Calculated properties

RPBE on rescaled PBEsol geometries run on hexagonal cobalt (#194), large single-layer 2D island on the (0001) terrace, unreconstructed, Wulff shape at 0 K from the alternating A and B close-packed steps and the open step along [1-100] (remark: the same calculation in r2SCAN+rVV10 missed its lab check) finished: greatest island width divided by narrowest island width = 1.10, proportion of the island's periphery along the close-packed A and B steps in alternation = 82 %, ratio of total open [1-100] step length to island perimeter, L_open/L_tot = 18 %